Calculations on NbMoW (P-3m1) with SCAN (remark: doubtful: it includes the strain energy of another functional's geometry) yield a NbMo₂–NbW₂ mixing energy (P3̄m1 endmembers as reference) of -1.756 meV per atom.